Calculated properties

compound	symmetry	system	theory	remark	electron work function [eV]
RuCo2PtAl4	-	(11-20)-oriented film, ~8 Å slab cut parallel to {110} of the cubic parent structure, with Si occupying the outermost Al sites	HSE06	doubtful	4.8
LaAlGe2	Cmcm	(001) face, 11.8 Å slab	r2SCAN+SOC	-	3.6
Nb5WMo4	P4/mmm	(101) surface, 9.4 Å film	HSE06	doubtful: the cells may differ in a second way, such as a distortion that only some of them made, so their differences needn't come from the stated change	3.7
MnAuAg	I4mm	(110) face, 11.8 Å slab	r2SCAN+rVV10	-	4.5
YScPt2	Fm-3m	(110) face, 7.1 Å slab	PBEsol	-	3.6
Ti4Mo	I4/m	(100) face, 10.7 Å slab	PBEsol	-	3.8
SrZn2GeSi	I4mm	(100) face, 6.5 Å slab	PBEsol	-	3.9
B2 SmRh	-	(110) face, 4.8 Å slab	PBEsol+SOC	-	2.9